r²SCAN+rVV10 gives a shorted metal-ferroelectric-metal structure of Pca2_1 ZrO₂(001) with Ti-terminated TiN(111) as top and bottom electrodes (8 cation planes thick, rock-salt TiN strained to fit the film, abrupt single-domain model, polarization counted from cubic fluorite, with 1/2 O removed for each outermost cation at its top interface, polarized away from the top interface, at the interface that the polarization points toward) (remark: not checked against measurements; the film reconstructed here) an interfacial separation (outermost film cations to first electrode plane) of 2.66 angstrom, a rumpling of the electrode's first atomic plane of 0.17 angstrom, an areal charge density σ of the nearer electrode half from Bader analysis of 5.99 e/nm², a Bader atomic charge averaged over the film's outermost O atoms of -1.42 e and a z(outermost O) − z(outermost cations) in the film (z pointing outward) of 1.51 angstrom.
HSE06 predicts that oxygen vacancy in amorphous In–Ga–Sn–O (In:Ga:Sn = 4:1:1) (averaged over 5 sites having 3 In about the O site, Fermi energy at the conduction band edge, with respect to ½O₂) (remark: a learned potential made the glass; not checked against measurements) has a ΔE_f (charge +2) of 1.82 eV.
r²SCAN with semicore states predicts that a Ga atom (bonded to 6 O at 1.89 to 2.19 Å) (the higher in coupling of 2 such) in amorphous Ga-Zn oxide (Ga:Zn = 5:1) (defect-free, quenched sample 6) (remark: such values missed their lab check; a learned potential made the glass) has a ⁷¹Ga NMR quadrupolar coupling parameter C_Q of 26.7 MHz.
RPBE on rescaled r²SCAN geometries gives the bound C–vacancy pair, with the vacancy on the Ta site, in TaSi₂ (space group P6₂22) (C–Si coordination number 4, E_f(V_Ta) included, reference states: diamond and elemental Ta) (remark: not checked against measurements) an energy of solution ΔE_sol (ZPE not included) of 5.34 eV.
HSE06 ΔSCF on r²SCAN+rVV10 geometries gives a C atom (bonded to 2 H and 2 C; one of 2 alike) of intact adsorbed Ru(EtCp)2 on bare AlN(101̄0) surface (surface coverage 0.59 nm⁻²) (remark: not checked against measurements; partly dissociated, with a bond stretched by over 18%) a core-level C 1s binding-energy shift (relative to C bonded to 2 H and 2 C in gaseous Ru(EtCp)2) of -0.19 eV.
RPBE on rescaled r²SCAN geometries gives the B_i-O_i defect pair in Al (space group Fm3̄m) (pair at 5.19 Å in a cell of 108 lattice sites, no bridging host atoms, 6 Al in the first shell of B, 4 in that of O) (remark: not checked against measurements) a binding energy E_b (positive values indicate an attractive interaction) of 0.036 eV.
optB88-vdW//rev-vdW-DF2 gives (CH₃)₂NNH₂ adsorbed on the Pt(111) surface (remark: the same calculation in rev-vdW-DF2 missed its lab check on binding energies) a harmonic Gibbs free energy of adsorption at 10 Pa and 200 °C of -0.44 eV, a harmonic Gibbs free energy of adsorption at 10 Pa and 300 °C of -0.18 eV and a harmonic Gibbs free energy of adsorption at 10 Pa and 400 °C of 0.08 eV.
HSE06 at r²SCAN's lattice predicts that a complex of the O self-interstitial and Si substituting for In in bixbyite In₂O₃ (space group Ia3̄) (charge +2, C1 symmetry, local vibrational mode: the 2nd highest of 5, mainly a stretch of O-Si) (remark: its lab check passed, but had no case like this) has a harmonic wavenumber of 735 cm^-1.
HISS gives self-trapped holes (a peroxide at charge +2) in amorphous In-Zn oxide (In:Zn = 5:1) (remark: a learned potential made the glass; not checked against measurements, and a related check on crystals missed) a SD of ε(+2/0) over sites at the valence band top of 0.30 eV and a site-to-site standard deviation of the +2/0 thermodynamic transition level measured from the valence band maximum (sites at the valence band edge) of 0.30 eV.
r²SCAN on HSE06 geometries gives B on Si's site next to Si on Hf's site in HfSiO4 (space group I41/amd) (charge -2, spin 1/2, about Cs symmetry, nucleus: O with 1 B at 1.54 Å, 1 Si at 1.75 Å and 1 Hf at 2.20 Å, 1.75 Å from the atom with the most spin, mean of 2 alike) a ¹⁷O C_Q of 4.55 MHz and a net spin within the atom's Voronoi cell of 0.028 electrons.
r2SCAN predicts that Ta on W's site in amorphous Ta40W35Si25 (mean over sites) (remark: a learned potential made the glass) has a Bader charge of Ta of 0.52 e, a V_B(Ta) of 15.7 Å³, a magnetic moment of Ta of 0 μ_B and a minimum interatomic distance to Ta of 2.50 angstrom.
r²SCAN ΔSCF predicts that an O atom (neighbours Ga at 1.79 Å (which has 4 O), Ga at 1.87 Å (5 O), Ga at 1.99 Å (6 O)) in Ga₂O₃ (amorphous) (pristine structure from quench run 6) (remark: not checked against measurements; a learned potential made the glass) has an O 1s core-level binding energy shift relative to the O average in the defect-free film of -0.08 eV.